DFT results

dissociation of adsorbed SiCl3I into adsorbed SiCl2I and adsorbed Cl on the Si-terminated (021) surface of C49-TiSi2 (indexed with a < c < b); RPBE//rev-vdW-DF2 (remark: not checked against measurements; the surface itself rearranges; a bond is so stretched that an adsorbate may be little more than its pieces); reaction energy (each species adsorbed separately): -0.38 eV
the gas-phase dissociative ionization e⁻ + Ni(CO)2(OH2) → Ni(CO)(OH2)⁺ + CO + 2 e⁻; CCSD(T)//ωB97X-D3(BJ) (remark: not checked against measurements; a large triples correction); thermochemical threshold energy at 0 K: 8.24 eV